Crystal	Symmetry	Case	Method	Remark	Result
K3Li3PAs	R3m	-0.8% biaxial strain in the (0001) plane	GGA-PBEsol	-	volume 26.5 Å³/atom
rock salt TaC	-	uniaxially strained by -3% along [111], zero transverse strain	PET-OMat-S (machine-learned potential)	-	energy relative to the unstrained cell 16.32 meV/atom; uniaxial stress, positive in tension -15.90 GPa
TiSi	#65	ε_biax = +3% in the (001) plane	r²SCAN	doubtful	energy relative to the unstrained cell 15.55 meV/atom
Ti2PdZn	#123	lattice parameters set to Mn2PdZn values	rVV10	-	density of states within about 0.4 eV of the Fermi level 1.071 states/eV per atom
W2Mo	Fmmm	-	MS2	-	density of states within about 0.2 eV of the Fermi level 0.494 states/eV per atom; mean Fermi velocity 7.323 10⁵ m/s
MgCa2TeO6	#225	-	SevenNet-l3i5 (machine-learned potential)	-	longitudinal speed of sound in a polycrystal 7.277 km/s; transverse speed of sound in a polycrystal 4.246 km/s; elastic Debye temperature 608.0 K
ordered YIn1.5Al0.5N3	#8	-	r²SCAN	-	lattice constant a 14.04 Å; lattice constant b 3.347 Å; lattice constant c 6.761 Å; density 6.820 g/cm³; mean distance to the nearest neighbour 2.182 Å; β of the conventional cell 104.0 °
SrV2O6	#225	-	r²SCAN	doubtful: the gap is so narrow that the bands may be inverted	mean electron mass 0.31 m_e
NbTeF2	#123	-	GGA-PBEsol	-	energy of formation -1.77 eV/atom
MgY2Ge2	#127	ε_biax = -1.5% in the (100) plane	GGA-PBEsol	-	lattice constant c 4.126 Å; density 5.414 g/cm³; mean distance to the nearest neighbour 2.721 Å; shortest distance from Mg to its first shell of neighbours 2.812 Å; longest distance from Mg to its first shell of neighbours 2.888 Å; strain normal to the (100) plane 1.100 %
ordered Cs0.5Rb0.5I	#164	lattice parameters set to CsRbBr2 values	GGA-PBEsol	-	calculated band gap 4.13 eV
Pb2TiMnO6	#225	-	TPSS	not the ground state	largest spin moment on one atom 2.546 μB